Relaxed structures from a DFT study of interstitial Ga near the interface of amorphous HfO2 on amorphous InGaZn4O7

They can include metastable forms and reference structures, such as a clean host or a free molecule. Learned potentials proposed many of the starting structures, and made any amorphous part.

A periodic cell (Ga12Hf40In11O157Zn44, charge +2, net moment 1 μB), relaxed in r2SCAN:
264
Lattice="11 0 0 0 11 0 0 0 26.5684" pbc="T T T"
O 4.408 8.627 0.013
O 10.927 7.114 0.508
O 2.936 6.45 0.667
In 1.367 2.422 0.93
O 9.758 9.885 0.907
O 6.755 8.959 0.98
Zn 7.331 7.102 1.12
O 6.201 5.537 1.294
O 1.997 9.982 1.288
O 5.335 0.052 1.433
Zn 5.868 1.92 1.499
O 1.221 4.435 1.468
Zn 2.968 8.347 1.475
In 7.894 10.509 1.766
Zn 4.443 5.923 1.99
Zn 0.301 10.413 2.045
Zn 3.456 0.115 2.058
O 10.831 1.482 2.139
Zn 10.174 7.706 2.178
O 7.764 1.504 2.296
O 2.628 1.83 2.502
O 5.351 3.35 2.622
O 8.917 4.139 2.727
Zn 6.944 4.397 2.725
O 8.429 7.261 2.746
Zn 5.546 9.104 2.653
O 4.276 7.74 2.839
Ga 9.273 2.368 2.875
Zn 1.446 5.185 3.205
O 3.417 5.424 3.605
O 0.118 6.567 3.617
O 10.588 9.385 3.659
O 7.009 9.983 3.681
Zn 0.973 1.887 3.796
In 3.701 3.237 3.795
O 4.061 10.528 3.897
In 9.005 5.767 4.168
Zn 5.767 0.334 4.426
O 1.681 3.576 4.436
O 2.264 8.389 4.506
O 9.938 1.893 4.596
O 7.071 4.923 4.641
Ga 3.623 7.017 4.641
Ga 0.473 8.04 4.69
Zn 10.198 10.964 4.818
Zn 7.997 8.883 4.876
O 1.333 0.334 5.103
O 5.011 2.088 5.055
Ga 2.808 10.064 5.128
Zn 6.375 3.39 5.501
O 8.265 7.236 5.696
O 5.101 7.433 5.658
Zn 1.052 4.76 5.931
O 10.057 5.026 5.869
O 8.884 10.325 6.082
Zn 9.579 3.131 6.165
Zn 6.506 6.148 6.157
O 2.428 6.15 6.23
O 6.036 10.868 6.386
O 0.096 7.993 6.473
Ga 1.211 1.418 6.653
O 7.781 2.443 6.733
Zn 4.705 1.336 6.813
Zn 5.351 9.004 6.77
Ga 7.72 0.532 6.938
O 0.499 3.072 6.927
O 5.339 4.517 6.886
O 3.334 9.536 6.851
In 9.483 6.622 7.346
O 2.869 1.165 7.409
Zn 10.344 9.59 7.42
Zn 3.702 5.31 7.506
Zn 2.011 7.705 7.524
O 0.009 0.428 7.65
O 7.631 5.556 7.954
O 6.37 8.362 8.336
In 6.595 3.676 8.429
O 5.246 2.039 8.535
Ga 2.685 10.497 8.45
O 7.734 0.292 8.74
Zn 0.654 3.921 8.737
O 10.714 5.612 8.727
O 9.445 8.413 8.732
O 1.379 9.184 8.711
O 3.471 6.95 8.838
O 2.618 4.181 8.887
Zn 3.32 2.389 9.22
Ga 0.224 0.968 9.419
Zn 4.658 8.378 9.443
Zn 5.763 0.55 9.631
In 6.749 6.474 9.609
O 4.194 10.268 9.585
O 2.028 0.797 9.813
O 10.675 2.638 9.821
In 7.748 9.364 9.775
O 5.341 4.924 10.027
In 10.981 8.976 10.328
Zn 8.281 1.391 10.408
O 7.374 3.151 10.417
In 3.284 5.546 10.446
O 10.111 10.9 10.364
Ga 10.308 5.947 10.466
O 6.066 8.024 10.848
O 8.452 6.147 10.87
O 4.065 2.113 11.048
O 0.598 7.131 11.034
O 6.933 10.996 11.086
Zn 5.572 3.376 11.349
In 3.324 0.013 11.517
O 8.964 8.88 11.489
Zn 8.435 4.295 11.629
O 10.431 4.583 11.728
Zn 10.784 2.654 11.776
O 1.586 9.807 11.901
O 2.289 4.613 12.081
O 3.724 6.896 12.112
Zn 2.089 7.972 12.158
Zn 9.404 10.654 12.22
O 9.095 1.626 12.275
Zn 2.744 2.694 12.403
Zn 8.296 7.404 12.526
Ga 5.178 7.972 12.543
O 4.699 9.756 12.576
Zn 6.373 10.788 12.919
O 1.019 1.844 12.998
Zn 0.598 5.453 13.061
O 5.149 4.015 13.161
O 6.539 7.043 13.409
O 3.703 0.957 13.465
O 8.193 4.125 13.565
Zn 3.512 5.153 13.589
Zn 1.035 10.899 13.675
O 6.541 1.616 13.769
Ga 8.264 2.287 13.828
O 1.375 7.147 13.753
O 9.534 6.687 13.87
O 10.203 10.009 13.861
Zn 6.485 5.1 13.952
Zn 10.73 8.153 14.273
O 7.132 9.597 14.278
O 2.969 3.237 14.41
O 10.951 4.295 14.645
Zn 4.074 10.28 14.59
Hf 4.811 2.239 14.662
O 4.501 8.24 14.736
O 2.163 9.775 14.881
Hf 1.155 2.725 14.996
O 9.281 1.531 15.163
Hf 9.277 5.271 15.305
Hf 8.718 10.349 15.339
O 3.106 5.789 15.414
Hf 2.558 7.742 15.379
Hf 6.492 7.847 15.499
O 7.254 5.9 15.6
O 0.947 0.913 15.665
O 4.767 0.698 16.022
O 5.133 3.781 16.024
O 0.619 7.976 16.119
O 8.449 8.352 16.079
O 8.207 3.779 16.24
O 7.532 0.457 16.564
O 10.207 10.025 16.611
O 1.876 3.321 16.839
Hf 1.277 10.277 16.844
O 5.352 6.531 17.003
O 5.865 9.082 17.017
Hf 3.418 4.655 17.072
O 9.8 6.02 17.115
Hf 8.746 2.069 17.184
O 2.861 8.748 17.183
Hf 6.592 4.696 17.34
Hf 10.054 8.036 17.394
Hf 5.83 0.046 17.657
O 1.949 0.635 18.131
O 10.276 3.497 18.051
Hf 4.445 7.914 18.15
O 10.143 1.026 18.3
O 7.242 2.822 18.31
O 2.968 6.192 18.334
Hf 0.931 2.266 18.502
O 4.883 4.233 18.491
O 0.289 9.362 18.611
O 7.677 5.822 18.753
O 8.727 8.625 18.883
O 7.457 0.216 19.031
O 4.686 9.857 18.973
Hf 9.583 5.077 19.148
O 5.088 1.458 19.234
O 2.301 3.737 19.285
O 0.3 6.792 19.331
Hf 9.348 10.573 19.516
O 5.581 7.355 19.796
Hf 4.178 3.185 20.061
Hf 1.853 5.628 20.066
Hf 7.635 7.548 20.164
Hf 7.196 1.945 20.274
Hf 1.038 8.711 20.313
O 8.634 3.6 20.357
O 0.638 1.95 20.527
Hf 4.348 10.928 20.583
O 10.934 4.618 20.735
O 2.721 7.534 20.656
O 2.398 10.215 20.724
O 8.97 1.08 20.828
O 8.995 6.352 20.898
O 10.876 10.312 21.009
O 5.893 3.384 21.104
O 3.323 1.622 21.211
O 3.605 5.002 21.183
O 8.375 9.451 21.267
O 6.154 0.478 21.467
Hf 10.01 2.693 21.523
Hf 4.663 7.319 21.622
Hf 1.571 0.687 21.874
O 4.753 9.363 21.88
O 10.97 7.928 21.998
O 6.736 7.847 22.07
O 1.403 5.875 22.314
Hf 10.226 5.844 22.401
Hf 6.709 9.887 22.562
O 7.838 2.5 22.656
O 5.67 5.843 22.69
Hf 9.912 9.828 22.775
Hf 6.508 4.057 22.928
O 10.819 1.158 22.952
O 1.791 3.219 22.999
Hf 2.999 4.675 23.12
O 10.28 3.863 23.211
O 1.319 9.725 23.195
O 8.257 5.456 23.396
O 3.56 7.268 23.378
Hf 1.552 7.679 23.409
O 8.286 10.871 23.457
O 4.633 3.44 23.663
O 8.882 8.186 23.695
O 2.327 0.922 23.869
Hf 7.079 7.043 24.048
O 5.747 0.677 24.443
O 10.96 6.697 24.422
O 6.203 8.927 24.434
Hf 7.631 1.507 24.469
Hf 0.554 2.488 24.455
Hf 4.02 1.897 24.942
Zn 9.104 4.201 24.87
O 2.447 5.591 24.87
O 10.468 9.85 24.919
O 7.221 3.555 24.955
O 9.504 1.863 25.209
Hf 1.84 10.405 25.192
O 5.588 6.131 25.253
O 2.038 8.352 25.284
Hf 3.862 7.1 25.482
Hf 9.83 7.975 25.538
O 2.311 2.841 25.681
O 10.891 4.088 25.715
O 3.676 0.019 25.82
O 8.168 6.984 25.887
Ga 9.755 0.205 26.056
O 0.646 0.854 26.071
Hf 5.652 10.139 26.067
O 7.713 0.17 26.184
Zn 5.946 4.418 26.256
O 5.09 2.671 26.422
Hf 1.079 5.585 26.414

A periodic cell (Ga12Hf40In11O157Zn44, charge +1), relaxed in r2SCAN:
264
Lattice="11 0 0 0 11 0 0 0 26.5684" pbc="T T T"
O 4.539 8.66 0.065
O 9.875 9.856 0.432
O 2.983 6.487 0.641
O 10.93 7.196 0.582
In 1.164 2.582 0.86
O 6.882 9.165 0.992
Zn 7.259 7.232 1.106
O 1.979 9.962 1.2
O 6.181 5.624 1.266
O 5.124 0.108 1.445
Zn 2.99 8.363 1.377
O 10.252 1.748 1.458
Zn 5.748 1.98 1.505
O 1.23 4.572 1.477
Zn 0.225 9.941 1.867
Zn 4.347 5.768 1.953
In 8.054 10.581 2.031
Zn 3.26 0.187 2.06
Zn 10.114 7.47 2.285
O 4.991 3.558 2.438
Zn 5.407 9.28 2.433
O 2.276 1.831 2.499
O 7.36 1.635 2.586
O 8.73 4.223 2.646
Ga 9.026 2.433 2.72
Zn 6.742 4.419 2.711
O 4.317 7.751 2.738
O 8.302 7.251 2.863
Zn 1.413 5.166 3.266
O 10.686 9.11 3.546
O 3.344 5.49 3.694
O 6.747 9.871 3.741
In 3.539 3.225 3.802
O 0.013 6.396 3.761
Zn 0.834 1.815 3.863
O 3.909 10.57 3.863
In 8.897 5.627 4.231
Zn 9.572 10.813 4.217
O 9.925 1.923 4.324
Zn 5.649 0.326 4.397
Ga 3.772 7.157 4.444
O 1.588 3.547 4.492
Zn 7.659 8.428 4.467
O 6.909 4.875 4.628
O 2.281 8.308 4.617
Ga 0.488 7.911 4.75
O 4.884 2.098 5.014
O 1.326 0.315 5.112
Ga 2.737 10.059 5.145
Zn 6.274 3.339 5.52
O 5.122 7.455 5.634
O 8.166 7.136 5.711
O 9.905 4.903 5.938
Zn 0.892 4.648 6.002
O 8.903 10.493 5.996
Zn 9.508 2.971 6.063
Zn 6.421 6.088 6.218
O 5.965 10.906 6.376
O 2.145 5.983 6.523
O 10.987 7.953 6.498
Ga 1.138 1.285 6.672
O 7.705 2.422 6.688
Zn 4.604 1.301 6.796
Zn 5.334 9.033 6.772
O 3.375 9.644 6.847
Ga 7.66 0.511 6.896
O 0.34 2.904 6.943
O 5.276 4.491 6.927
Zn 10.126 9.594 7.245
In 9.416 6.578 7.357
O 2.805 1.202 7.475
Zn 3.603 5.214 7.525
Zn 1.827 7.488 7.702
O 0.144 0.196 7.765
O 7.571 5.52 7.998
O 6.328 8.339 8.34
O 5.225 2.009 8.514
In 6.552 3.642 8.456
Ga 2.657 10.442 8.46
O 7.718 0.257 8.708
Zn 0.597 3.859 8.722
O 10.681 5.581 8.737
O 9.395 8.408 8.697
O 1.518 9.008 8.848
O 3.515 6.851 8.893
O 2.551 4.102 8.96
Zn 3.29 2.325 9.238
Ga 0.237 0.901 9.469
Zn 4.612 8.347 9.453
Zn 5.755 0.523 9.605
In 6.701 6.443 9.65
O 4.199 10.243 9.589
O 10.64 2.566 9.823
In 7.706 9.335 9.773
O 2.029 0.721 9.871
O 5.347 4.852 10.068
In 10.941 8.927 10.27
Zn 8.302 1.338 10.401
O 7.381 3.094 10.415
O 10.09 10.853 10.393
In 3.297 5.476 10.481
Ga 10.281 5.904 10.482
O 8.426 6.099 10.883
O 6.04 7.996 10.863
O 4.079 2.071 11.052
O 0.537 7.108 11.068
O 6.924 10.975 11.07
Zn 5.592 3.306 11.384
O 8.934 8.836 11.474
In 3.333 10.964 11.531
Zn 8.421 4.247 11.641
O 10.425 4.537 11.729
Zn 10.772 2.612 11.783
O 1.588 9.777 11.931
O 2.287 4.578 12.106
O 3.716 6.867 12.13
Zn 2.065 7.939 12.166
Zn 9.4 10.595 12.238
O 9.092 1.579 12.294
Zn 2.761 2.654 12.407
Zn 8.301 7.373 12.543
Ga 5.167 7.941 12.583
O 4.722 9.734 12.587
Zn 6.392 10.772 12.92
O 1.033 1.819 12.976
Zn 0.59 5.431 13.068
O 5.162 3.996 13.172
O 6.55 7.015 13.423
O 3.729 0.935 13.469
O 8.197 4.097 13.571
Zn 3.514 5.13 13.604
Zn 1.054 10.855 13.674
O 6.555 1.602 13.77
O 1.396 7.111 13.782
Ga 8.286 2.262 13.856
O 9.555 6.663 13.876
O 10.216 9.969 13.87
Zn 6.495 5.074 13.986
Zn 10.756 8.121 14.306
O 7.175 9.586 14.271
O 2.979 3.208 14.409
O 10.956 4.27 14.638
Zn 4.094 10.263 14.6
Hf 4.827 2.23 14.672
O 4.529 8.213 14.73
O 2.198 9.729 14.88
Hf 1.158 2.692 14.977
O 9.331 1.531 15.183
Hf 9.303 5.257 15.332
O 3.144 5.763 15.425
Hf 2.59 7.715 15.415
Hf 8.751 10.336 15.353
Hf 6.52 7.841 15.519
O 0.987 0.861 15.601
O 7.287 5.893 15.612
O 4.78 0.695 16.031
O 5.156 3.772 16.033
O 0.655 7.966 16.149
O 8.479 8.35 16.103
O 8.231 3.766 16.247
O 7.546 0.477 16.532
O 10.244 10.019 16.621
O 1.869 3.308 16.809
Hf 1.32 10.278 16.845
O 5.413 6.571 17.022
O 5.887 9.108 16.998
Hf 3.431 4.619 17.085
O 9.841 6.029 17.122
Hf 8.757 2.065 17.223
O 2.91 8.771 17.194
Hf 6.633 4.723 17.374
Hf 10.095 8.045 17.432
Hf 5.869 0.069 17.651
O 1.984 0.68 18.072
O 10.299 3.516 18.072
Hf 4.482 7.93 18.183
O 10.199 1.042 18.291
O 7.287 2.882 18.347
O 2.994 6.206 18.275
Hf 0.964 2.295 18.499
O 4.922 4.263 18.493
O 0.324 9.402 18.634
O 7.729 5.84 18.77
O 8.765 8.668 18.905
O 7.55 0.31 18.994
O 4.783 9.873 18.981
O 5.132 1.491 19.22
O 2.364 3.78 19.225
Hf 9.623 5.106 19.172
O 0.343 6.85 19.328
Hf 9.409 10.607 19.531
O 5.665 7.4 19.809
Hf 1.913 5.675 20.042
Hf 4.227 3.226 20.078
Hf 7.694 7.62 20.233
Hf 7.259 1.992 20.315
Hf 1.117 8.758 20.324
O 8.701 3.641 20.384
O 0.715 1.989 20.517
O 2.837 7.591 20.526
O 2.452 10.296 20.541
Hf 4.412 10.971 20.563
O 0.014 4.665 20.735
O 9.042 1.115 20.848
O 9.067 6.406 20.925
O 10.95 10.352 21.035
O 5.943 3.43 21.103
O 3.64 5.049 21.134
O 3.388 1.656 21.222
O 8.379 9.509 21.266
O 6.217 0.524 21.456
Hf 10.096 2.733 21.527
Hf 4.713 7.401 21.624
Hf 1.658 0.675 21.849
O 4.784 9.438 21.894
O 6.765 7.93 22.124
O 0.011 8.039 22.055
O 1.468 6.016 22.299
Hf 10.32 5.899 22.427
O 5.698 5.881 22.627
Hf 6.701 9.974 22.649
O 7.876 2.549 22.654
Hf 9.896 9.899 22.769
O 10.908 1.2 22.917
Hf 6.585 4.13 22.933
O 1.899 3.396 23.028
O 1.891 9.768 23.041
Hf 3.132 4.831 23.121
O 10.36 3.926 23.197
O 8.326 5.534 23.412
O 3.587 7.265 23.354
Hf 1.562 7.8 23.473
O 8.322 10.932 23.522
O 4.709 3.512 23.665
O 2.337 1.076 23.841
O 8.863 8.321 23.764
Hf 7.168 7.117 24.098
O 5.826 0.671 24.376
Hf 0.683 2.528 24.401
Hf 7.672 1.58 24.52
O 0.006 6.736 24.507
O 6.191 8.973 24.488
O 10.915 9.618 24.546
Hf 4.046 1.965 24.917
O 7.292 3.644 24.946
Zn 9.21 4.201 24.871
O 2.528 5.646 24.896
O 9.578 2.013 25.118
Hf 1.909 10.452 25.095
O 5.648 6.156 25.211
O 2.187 8.4 25.327
Hf 3.951 7.173 25.467
Hf 9.882 8.184 25.605
O 3.749 0.055 25.728
O 2.397 2.853 25.74
O 0.021 4.106 25.737
O 8.2 7.119 25.935
O 0.684 0.887 25.957
Hf 5.718 10.256 26.101
Zn 6.015 4.47 26.238
O 7.717 0.504 26.363
O 5.208 2.683 26.354
Hf 1.107 5.709 26.377
Ga 9.784 0.706 26.458

A periodic cell (Ga12Hf40In11O157Zn44, charge +1), relaxed in r2SCAN:
264
Lattice="11 0 0 0 11 0 0 0 26.5684" pbc="T T T"
O 4.403 8.617 0
O 10.916 7.1 0.505
O 2.93 6.435 0.653
In 1.366 2.414 0.918
O 9.753 9.867 0.891
O 6.746 8.956 0.974
Zn 7.325 7.098 1.123
O 6.198 5.532 1.282
O 1.989 9.971 1.26
O 5.321 0.046 1.417
Zn 5.859 1.911 1.492
O 1.215 4.426 1.45
Zn 2.962 8.336 1.47
In 7.895 10.498 1.766
Zn 4.438 5.901 1.983
Zn 0.297 10.409 2.036
Zn 3.445 0.101 2.055
O 10.822 1.473 2.115
Zn 10.174 7.714 2.182
O 7.753 1.498 2.28
O 2.621 1.816 2.491
O 5.33 3.352 2.594
O 8.911 4.132 2.701
Zn 6.935 4.382 2.714
O 8.424 7.26 2.743
Zn 5.538 9.094 2.659
O 4.272 7.723 2.82
Ga 9.265 2.361 2.859
Zn 1.436 5.168 3.195
O 3.409 5.408 3.592
O 0.113 6.553 3.606
O 10.587 9.362 3.638
O 7.005 9.972 3.674
Zn 0.965 1.869 3.787
In 3.696 3.223 3.795
O 4.064 10.509 3.887
In 9.008 5.75 4.152
Zn 5.769 0.327 4.423
O 1.667 3.562 4.421
O 2.265 8.374 4.487
O 9.931 1.884 4.577
O 7.072 4.911 4.624
Ga 3.619 6.997 4.631
Ga 0.476 8.024 4.683
Zn 8.006 8.857 4.848
Zn 10.193 10.951 4.79
O 5.017 2.079 5.045
O 1.325 0.314 5.096
Ga 2.806 10.048 5.119
Zn 6.386 3.378 5.495
O 5.109 7.419 5.631
O 8.274 7.218 5.686
Zn 1.059 4.742 5.923
O 10.065 5.011 5.857
Zn 6.514 6.136 6.144
O 8.89 10.307 6.066
Zn 9.585 3.117 6.154
O 2.437 6.137 6.216
O 6.035 10.859 6.386
O 0.11 7.981 6.471
Ga 1.212 1.397 6.648
O 7.788 2.429 6.73
Zn 5.359 8.989 6.741
Zn 4.709 1.338 6.809
O 3.333 9.505 6.841
Ga 7.728 0.518 6.918
O 0.499 3.054 6.929
O 5.351 4.505 6.882
In 9.498 6.6 7.333
O 2.874 1.141 7.397
Zn 10.339 9.583 7.391
Zn 3.708 5.291 7.49
Zn 2.025 7.696 7.51
O 0.02 0.411 7.667
O 7.653 5.534 7.939
O 6.38 8.339 8.309
In 6.618 3.652 8.415
Ga 2.702 10.479 8.441
O 5.247 2.027 8.545
O 7.752 0.277 8.728
Zn 0.664 3.899 8.734
O 10.714 5.584 8.733
O 9.452 8.405 8.717
O 1.404 9.162 8.727
O 3.475 6.929 8.832
O 2.627 4.164 8.877
Zn 3.329 2.376 9.22
Ga 0.254 0.953 9.433
Zn 4.669 8.357 9.402
Zn 5.811 0.515 9.585
In 6.761 6.449 9.586
O 4.229 10.255 9.564
O 2.061 0.782 9.812
In 7.749 9.341 9.755
O 10.737 2.624 9.88
O 5.35 4.911 10.026
In 10.961 8.948 10.292
Zn 8.306 1.393 10.395
O 7.388 3.142 10.423
In 3.295 5.516 10.433
O 10.139 10.889 10.383
Ga 10.315 5.912 10.471
O 6.09 8.015 10.82
O 8.457 6.128 10.874
O 0.594 7.118 11.033
O 4.037 2.145 11.075
O 6.967 10.994 11.086
Zn 5.58 3.37 11.341
In 3.39 0.032 11.489
O 8.961 8.861 11.479
Zn 8.441 4.28 11.642
Zn 10.818 2.642 11.838
O 10.441 4.574 11.767
O 1.649 9.821 11.886
O 2.284 4.619 12.103
O 3.75 6.889 12.106
Zn 2.121 7.968 12.078
Zn 9.351 10.644 12.202
O 9.112 1.635 12.277
Zn 2.74 2.695 12.465
Zn 8.286 7.384 12.51
Ga 5.2 7.987 12.49
O 4.726 9.764 12.558
Zn 6.386 10.799 12.919
Zn 0.616 5.513 13.057
O 1.004 1.826 13.162
O 5.166 4.032 13.153
O 6.516 7.066 13.427
O 3.738 0.973 13.475
Zn 1.045 10.839 13.529
O 8.205 4.14 13.588
Zn 3.546 5.196 13.556
O 1.382 7.256 13.711
O 6.555 1.626 13.766
Ga 8.275 2.297 13.822
O 10.213 10.038 13.837
O 9.537 6.704 13.859
Zn 6.485 5.105 13.998
Zn 10.711 8.182 14.27
O 7.156 9.62 14.289
O 2.998 3.257 14.444
Zn 4.069 10.348 14.625
Hf 4.844 2.277 14.668
O 0.003 4.37 14.685
O 4.484 8.37 14.785
O 2.08 10.001 14.993
Hf 1.172 2.815 15.087
O 9.281 1.529 15.151
Hf 9.287 5.308 15.316
O 3.133 5.911 15.347
Hf 2.538 7.843 15.347
Hf 8.749 10.37 15.349
Hf 6.509 7.894 15.494
O 7.275 5.943 15.624
O 4.8 0.759 16.05
O 5.213 3.852 15.974
O 0.617 7.914 16.094
O 8.471 8.375 16.086
O 8.249 3.799 16.246
O 0.799 1.297 16.265
O 7.585 0.447 16.612
O 10.276 10.032 16.573
O 1.979 3.524 16.869
Hf 3.526 4.818 17.019
O 5.31 6.523 16.989
O 5.896 9.09 17.036
Hf 1.303 10.377 16.97
O 9.796 6.036 17.134
Hf 8.814 2.082 17.183
O 2.852 8.789 17.184
Hf 6.638 4.687 17.354
Hf 10.091 8.052 17.393
Hf 5.858 0.067 17.682
O 10.301 3.499 18.052
Hf 4.447 7.944 18.142
O 2.097 0.604 18.322
O 7.273 2.801 18.293
O 10.13 1.004 18.354
Hf 1.001 2.257 18.379
O 2.991 6.233 18.366
O 4.907 4.231 18.468
O 0.331 9.362 18.605
O 7.679 5.828 18.756
O 8.755 8.626 18.89
O 4.687 9.874 18.966
O 7.429 0.194 19.084
Hf 9.597 5.085 19.148
O 5.103 1.471 19.238
O 2.276 3.716 19.349
O 0.303 6.795 19.324
Hf 9.327 10.581 19.55
O 5.579 7.374 19.787
Hf 4.168 3.188 20.037
Hf 1.845 5.612 20.078
Hf 7.638 7.561 20.167
Hf 7.189 1.952 20.294
O 8.642 3.598 20.345
Hf 1.038 8.702 20.331
O 0.632 1.939 20.479
Hf 4.337 10.933 20.582
O 10.931 4.631 20.732
O 2.702 7.53 20.697
O 2.4 10.196 20.766
O 8.953 1.08 20.86
O 8.987 6.351 20.898
O 10.869 10.301 21.011
O 5.883 3.401 21.092
O 3.33 1.628 21.21
O 3.611 5.015 21.182
O 8.365 9.443 21.275
O 6.134 0.485 21.481
Hf 10.04 2.689 21.485
Hf 4.658 7.311 21.618
Hf 1.563 0.71 21.84
O 4.753 9.358 21.867
O 10.964 7.91 21.994
O 6.733 7.843 22.069
O 1.397 5.856 22.316
Hf 10.211 5.838 22.409
O 7.793 2.49 22.647
Hf 6.696 9.888 22.567
O 5.668 5.845 22.687
Hf 9.915 9.816 22.785
O 10.817 1.159 22.933
Hf 6.492 4.053 22.928
O 1.78 3.199 22.971
Hf 2.987 4.655 23.111
O 10.271 3.851 23.192
O 1.287 9.702 23.203
O 8.253 5.448 23.396
O 3.565 7.275 23.38
Hf 1.553 7.664 23.406
O 8.286 10.864 23.456
O 4.623 3.429 23.653
O 8.886 8.173 23.693
O 2.314 0.906 23.855
Hf 7.075 7.039 24.047
O 5.743 0.656 24.428
Hf 0.546 2.474 24.442
O 10.954 6.688 24.422
O 6.204 8.92 24.431
Hf 7.619 1.501 24.459
Hf 4.01 1.878 24.927
Zn 9.1 4.183 24.862
O 2.441 5.582 24.853
O 10.454 9.848 24.92
O 7.217 3.549 24.952
O 9.497 1.86 25.192
O 5.585 6.117 25.245
Hf 1.828 10.392 25.185
O 2.029 8.337 25.283
Hf 3.861 7.087 25.478
Hf 9.825 7.972 25.545
O 2.307 2.831 25.66
O 10.89 4.08 25.696
O 3.668 0.005 25.802
O 8.16 6.986 25.885
Ga 9.742 0.204 26.054
O 0.636 0.851 26.054
Hf 5.645 10.132 26.068
O 7.708 0.17 26.179
Zn 5.943 4.403 26.257
O 5.085 2.652 26.401
Hf 1.072 5.58 26.403
